Simulation summary

At the vdW-DF-cx level, BaLa3Sr4Zn2 in Amm2 (remark: doubtful: it includes the strain energy of another functional's geometry) shows a mixing energy relative to Ba$_2$Sr$_2$Zn and La$_2$Sr$_2$Zn in the I4/mmm structure of -25.13 meV atom⁻¹.
According to vdW-DF-cx, ZnSr$_2$LaBa in Cmcm (remark: doubtful: it includes the strain energy of another functional's geometry) has a mixing energy relative to Ba$_2$Sr$_2$Zn and La$_2$Sr$_2$Zn in the I4/mmm structure of -31.46 meV atom⁻¹.